Computed values

initially clean amorphous InGaZnO₄ after adsorption of 6.0 HBr/nm², 1.16 nm² cell | r2SCAN+rVV10 (remark: a rebuilt layer, which a real surface needn't reach; one patch of a glass that a learned potential made) | Bader charge before modification (mean), lifted surface Zn bonded to 3 added Br: 1.28 e | mean q_Bader(Zn) after modification, lifted surface Zn bonded to 3 added Br atoms: 1.08 e | avg. Zn–O backbond length, pre-modification (only bonds left intact, raised surface Zn with 3 added Br attached): 1.822 Å | average length of the intact Zn–O back bonds after surface modification (lifted surface Zn bonded to 3 added Br): 2.000 Å
amorphous Al₂O₃ with F (rearranged, 3.6 O replaced per nm², 2 F added per O removed), 1.11 nm² cell | r2SCAN+rVV10 (remark: a rebuilt layer, which a real surface needn't reach; one patch of a glass that a learned potential made) | mean Bader charge before modification of surface Al bonded to 1 F of the added atoms: 2.60 e | mean net atomic charge (Bader) after modification, surface Al with 1 added F neighbors: 2.61 e | mean bond length before surface modification of the Al–F and Al–O backbonds that stay unbroken (surface Al that binds 1 of the added F atoms): 1.854 Å | post-modification mean length of intact back-bonds to F and O at surface Al sites with 1 added F: 1.863 Å
initially bare amorphous HfO2, after adsorbing 7.5 HCl per nm², 1.20 nm² cell | r2SCAN+rVV10 (remark: a rebuilt layer, which a real surface needn't reach; one patch of a glass that a learned potential made) | Bader charge before modification (mean), lifted surface Hf bonded to 6 added Cl: 2.67 e | mean q_Bader(Hf) after modification, lifted surface Hf bonded to 6 added Cl atoms: 2.48 e
initially unpassivated aluminum (111) surface with hydrogen adsorbed to an areal density of 14.5 atoms/nm², 0.83 nm² cell | r2SCAN+rVV10 (remark: a rebuilt layer, which a real surface needn't reach) | Bader charge before modification (mean), lifted surface Al bonded to 4 added H: 0.01 e | mean q_Bader(Al) after modification, lifted surface Al bonded to 4 added H atoms: 2.29 e | pre-modification mean bond distance of intact back bonds to Al for lifted surface Al coordinated by 4 added H: 2.820 Å | Al–Al distance following modification, averaged over the intact back bonds of a lifted surface Al carrying 4 added H: 3.046 Å
restructured a-Si₃N₄ with NH₂ and NH groups after adsorption of 6.9 HF molecules per nm², 1.16 nm² cell | r2SCAN+rVV10 (remark: a rebuilt layer, which a real surface needn't reach; one patch of a glass that a learned potential made) | mean Bader charge before modification of surface Si bonded to 1 F of the added atoms: 3.21 e | mean net atomic charge (Bader) after modification, surface Si with 1 added F neighbors: 3.26 e | mean d(Si–N) of intact back bonds, pre-modification, surface Si receiving 1 added F: 1.716 Å | mean interatomic distance along intact Si–N back bonds in the modified surface, for surface Si binding 1 added F: 1.715 Å